Computed values

Compound, Space group, Method, Remark, Formation enthalpy [eV/atom], experimental value
Ti3TaCo12, R-3m, MACE-MPA-0 (machine-learned potential), -, -0.3, -
SnPtSe4, P2/c, rev-vdW-DF2, -, -0.4, -
Co2SSb2O, Pm, GGA-PBE, -, -0.3, -
Fe2Lu12Pb3, I4/mmm, GGA-PBE, -, -0.2, -
MoSiSn, P3212, PBE+D2, doubtful: it includes the strain energy of another functional's geometry, 0.0, -
CoGd4In, F-43m, PBE+U, -, -0.2, -
MoNbTe3, P21/m, PET-MAD-S 1.6 (machine-learned potential), -, -0.3, -
O5TiW, Amm2, r²SCAN, -, -2.6, -
Ge4Li9, P63/mmc, MACE-MPA-0 (machine-learned potential), -, -0.4, -
Al3CrLu2, P63/mmc, GGA-PBE, -, -0.4, -
Al3As2P, P3m1, PBE+D3, -, -0.5, -
MoNi3Pt2Si6, P4mm, SevenNet-l3i5 (machine-learned potential), -, -0.4, -
ordered GaP0.2Sb0.8, R3m, SCAN, doubtful: it includes the strain energy of another functional's geometry, -0.2, -
TiSnSe2Te2, Pm, PBE+D3(BJ), -, -0.5, -
RuCo3GeSi3, R3, GGA-PBE, -, -0.5, -
PtS2Se2Ta, C2/m, rVV10, -, -0.5, -
ordered InP0.5As0.5, R3m, GGA-PBE, -, -0.2, -
B1 lead selenide, -, r²SCAN, doubtful: it includes the strain energy of another functional's geometry, -0.7, formation enthalpy = -99.6 kJ/mol
cubic rubidium lead iodide, Pm-3m, GGA-PBEsol, -, -1.1, -
Hf2O6PbSn, Amm2, vdW-DF, -, -2.8, -
As2Cl2NbTi, P2/m, GGA-PBEsol, -, -0.8, -
CNNbTa, P63mc, vdW-DF-C09, -, -1.1, -
AlSb2Tl, P-4m2, GGA-PBE, -, 0.0, -
FeNbSe4, P-6m2, PET-OMat-S (machine-learned potential), doubtful: it includes the strain energy of another functional's geometry, -0.5, -